We ran HSE06 on the Nb_Hf-Vac_O complex in m-hafnium(IV) oxide (charge +2, spin 1/2, on the O site with 3 Hf at a mean 2.08 Å, about C1 symmetry, nucleus: Hf with 6 O at 2.02 to 2.21 Å, 3.47 Å from the atom with the most spin) (remark: hardly checked against measurements for such a metal; the isotropic part lacks core polarization) and found that its A_iso(¹⁷⁷Hf) is 11.9 MHz and its ¹⁷⁷Hf dipolar HFC A_dip (A∥ = A_iso + 2A_dip) is 5.24 MHz.